BaPtSi3 in I4mm, (100) surface, 8.8 Å film | PBEsol | surface energy γ: 0.97 J/m^2
AuCu3 in R-3m, (11-20) surface, 8.1 Å film | PET-OMat-S (machine-learned potential) | surface energy γ: 1.20 J/m^2
tetragonal indium bismuthide in P4/nmm, (100)-oriented surface, 9.9 Å thick layer | PET-OMat-S (machine-learned potential) | surface energy γ: 0.27 J/m^2
hexagonal lanthanum oxide in P-3m1, (0001)-oriented surface, 18.6 Å thick layer | r²SCAN+rVV10 (remark: doubtful: it includes the strain energy of another functional's geometry) | surface energy γ: 0.98 J/m^2
Zr2TiN3 in Immm, (001) surface, 4.7 Å film | MACE-MPA-0 (machine-learned potential) | surface energy γ: 2.55 J/m^2
rock salt zirconium nitride, (001)-oriented surface, 11.5 Å thick layer | PBE | surface energy γ: 1.41 J/m^2
tetragonal Ru2Al3 in I4/mmm, (001)-oriented surface, 21.5 Å thick layer | PET-OMat-S (machine-learned potential) | surface energy γ: 1.16 J/m^2
rhombohedral Hg4ZnS5 in R3m, (11-20)-oriented surface, 4.2 Å thick layer | PBE | surface energy γ: 0.12 J/m^2
monoclinic SrSnS2 in P2_1/c, (010)-oriented surface, 17.5 Å thick layer | PET-OMat-S (machine-learned potential) | surface energy γ: 0.21 J/m^2
orthorhombic TlGaAlP3 in Imm2, (010)-oriented surface, 4.0 Å thick layer | PET-OMAD-S (machine-learned potential) | surface energy γ: 0.63 J/m^2
orthorhombic InGaAlAs3 in Imm2, (010)-oriented surface, 10.3 Å thick layer | WC (remark: doubtful: it includes the strain energy of another functional's geometry) | surface energy γ: 0.69 J/m^2
tetragonal TiCuAl2 in P4/mmm, (110)-oriented surface, 4.0 Å thick layer | rev-vdW-DF2 (remark: doubtful: it includes the strain energy of another functional's geometry) | surface energy γ: 1.56 J/m^2
PbCaH4 in Pmn21, (100) surface, 5.4 Å film | PBE (remark: doubtful: it includes the strain energy of another functional's geometry) | surface energy γ: 0.37 J/m^2
trigonal NiZnInSb in P3m1, (11-20)-oriented surface, 6.4 Å thick layer | PBE | surface energy γ: 0.77 J/m^2
MnP-type nickel monosilicide in Pnma, (100)-oriented surface, 10.2 Å thick layer | SevenNet-0 (machine-learned potential) | surface energy γ: 1.68 J/m^2
WMo2Si6 in C222, (001) surface, 19.7 Å film | optB88-vdW (remark: doubtful: it includes the strain energy of another functional's geometry) | surface energy γ: 2.03 J/m^2
YTeCl in P63mc, (11-20) surface, 4.2 Å film | PET-OMat-S (machine-learned potential) | surface energy γ: 0.26 J/m^2
orthorhombic InGa2Al2Sb5 in Imm2, (100)-oriented surface, 8.9 Å thick layer | PET-OMAD-S+D3(BJ) (machine-learned potential) | surface energy γ: 0.77 J/m^2
tetragonal LaIrGe3 in I4mm, (100)-oriented surface, 8.8 Å thick layer | PET-OMAD-S (machine-learned potential) | surface energy γ: 0.97 J/m^2
chalcopyrite zinc germanium phosphide, (110)-oriented surface, 5.8 Å thick layer | PBEsol (remark: doubtful: it includes the strain energy of another functional's geometry) | surface energy γ: 0.89 J/m^2
TiPtSi2 in Pmn21, (100) surface, 7.1 Å film | PET-MAD-S 1.6 (machine-learned potential) | surface energy γ: 1.34 J/m^2
B2 YCu, (110)-oriented surface, 7.4 Å thick layer | PBE | surface energy γ: 1.09 J/m^2
trigonal YAlN2 in P3m1, (11-20)-oriented surface, 8.6 Å thick layer | PBE (remark: doubtful: it includes the strain energy of another functional's geometry) | surface energy γ: 0.70 J/m^2
Y2Si3N4O3 in P-421m, (100) surface, 7.6 Å film | PBE | surface energy γ: 2.37 J/m^2